DFT results

r2SCAN meta-GGA run on Al₈HfY₃ (#156) finished: formation energy = -0.54 eV/atom
r2SCAN meta-GGA run on Na₃KCs₂F₆ (#5) finished: formation energy = -2.87 eV/atom
rVV10 run on SnNb₃S₈ (#164) finished: formation energy = -0.93 eV/atom
HSE06 hybrid DFT run on RuLaBaO₄ (#107) finished: formation energy = -2.38 eV/atom
rev-vdW-DF2 run on TiZrHfS₆ (#8) (remark: doubtful: it includes the strain energy of another functional's geometry) finished: formation energy = -1.68 eV/atom
MACE-MPA-0 (machine-learned potential) run on Cu₂Rb₂OSe (#38) finished: formation energy = -0.81 eV/atom
DFT (PBEsol) run on Cs3TaO2S2 (Imm2) finished: formation energy = -1.79 eV/atom
PET-OMat-S (machine-learned potential) run on SnGe₄SSe₄ (#160) finished: formation energy = -0.26 eV/atom